Simulation summary

gallium scandium indium nitride Ga2ScIn3N6 (space group P1); HSE06; excess enthalpy over a mechanical mixture of Imm2 GaIn2N3 and Imm2 GaSc2N3 -2.893 meV per atom